Relaxed structures from a DFT study of MoOCl3 adsorbed on Mo/N-terminated β-Mo2N(001)

They can include metastable forms and reference structures, such as a clean host or a free molecule. Learned potentials proposed many of the starting structures, and made any amorphous part.

A slab (Cl3Mo73N36O), relaxed in rev-vdW-DF2 with the first 72 atoms held:
113
Lattice="12.0037 0 0 -3.0009 9.0027 0 0 0 25" pbc="T T F"
Mo 1.511 1.5 6
Mo 7.512 1.5 6
Mo -1.49 4.501 6
Mo 4.511 4.501 6
Mo 1.51 7.502 6
Mo 7.512 7.502 6
N 0.01 0 6.094
N 6.012 0 6.094
N 3.011 3.001 6.094
N 9.013 3.001 6.094
N 0.01 6.002 6.094
N 6.012 6.002 6.094
Mo 4.511 1.5 6.188
Mo 10.513 1.5 6.188
Mo 1.511 4.501 6.188
Mo 7.512 4.501 6.188
Mo -1.49 7.502 6.188
Mo 4.511 7.502 6.188
Mo 3.011 0 7.997
Mo 9.013 0 7.997
Mo 0.01 3.001 7.997
Mo 6.012 3.001 7.997
Mo 3.011 6.002 7.997
Mo 9.013 6.002 7.997
N 1.511 1.5 8.091
N 7.512 1.5 8.091
N -1.49 4.501 8.091
N 4.511 4.501 8.091
N 1.51 7.502 8.091
N 7.512 7.502 8.091
Mo 0.01 0 8.185
Mo 6.012 0 8.185
Mo 3.011 3.001 8.185
Mo 9.013 3.001 8.185
Mo 0.01 6.002 8.185
Mo 6.012 6.002 8.185
Mo 4.511 1.5 9.993
Mo 10.513 1.5 9.993
Mo 1.511 4.501 9.993
Mo 7.512 4.501 9.993
Mo -1.49 7.502 9.993
Mo 4.511 7.502 9.993
N 3.011 0 10.088
N 9.013 0 10.088
N 0.01 3.001 10.088
N 6.012 3.001 10.088
N 3.011 6.002 10.088
N 9.013 6.002 10.088
Mo 1.511 1.5 10.182
Mo 7.512 1.5 10.182
Mo -1.49 4.501 10.182
Mo 4.511 4.501 10.182
Mo 1.51 7.502 10.182
Mo 7.512 7.502 10.182
Mo 0.01 0 11.99
Mo 6.012 0 11.99
Mo 3.011 3.001 11.99
Mo 9.013 3.001 11.99
Mo 0.01 6.002 11.99
Mo 6.012 6.002 11.99
N 4.511 1.5 12.084
N 10.513 1.5 12.084
N 1.511 4.501 12.084
N 7.512 4.501 12.084
N -1.49 7.502 12.084
N 4.511 7.502 12.084
Mo 3.011 0 12.178
Mo 9.013 0 12.178
Mo 0.01 3.001 12.178
Mo 6.012 3.001 12.178
Mo 3.011 6.002 12.178
Mo 9.013 6.002 12.178
N 5.998 0.012 14.048
N 9.017 2.994 14.041
N 6.005 6.005 14.041
Mo 7.526 1.51 14.123
N 3.007 3.002 14.052
Mo 4.515 4.518 14.123
N 0.007 6 14.056
N -2.98 8.987 14.053
Mo 1.518 1.497 14.159
Mo 4.469 1.468 14.247
Mo 7.517 4.506 14.239
Mo 10.491 4.494 14.151
Mo 1.499 7.511 14.158
Mo 7.51 7.473 14.15
Mo 10.513 1.477 14.252
Mo 1.511 4.503 14.263
Mo -1.46 7.524 14.255
Mo 4.515 7.527 14.25
Mo 0.028 0.034 16.042
Mo 3.013 0.003 15.971
Mo 9.013 0.002 15.961
Mo 0.028 3.006 15.969
Mo 2.979 2.985 16.046
Mo 0.051 6.017 16.05
Mo 2.998 6 15.966
Mo 2.998 8.973 16.037
Mo 6.038 3.036 16.095
Mo 8.973 3.052 16.113
Mo 6.071 5.973 16.113
Mo 8.999 5.98 16.096
N 7.518 1.446 16.231
N -1.416 4.491 16.245
N 4.444 4.526 16.224
N 7.522 7.563 16.251
N 1.523 1.491 16.359
N 1.502 7.519 16.357
O 6.131 3.131 18.1
Mo 7.424 4.413 18.073
Cl 9.18 2.803 18.56
Cl 9.158 6.133 18.567
Cl 5.824 6.179 18.56
